PBEsol gives a neutral Yb vacancy in Yb4Rh7As6 (Im-3m) (34-atom cell) (remark: doubtful) a mean density of states in a window of roughly ±0.4 eV centred on E_F of 2.946 states/eV per atom, a near-E_F spin polarization of -23.84 % and a cell spin magnetic moment of 1.881 μ_B.

SOGGA gives an Al dopant on a Si site (Al_Si) in AuCa₅Si₂ (Fmmm, #69) (1 out of 8) a mean density of states in a window of roughly ±0.4 eV centred on E_F of 0.610 states/eV per atom.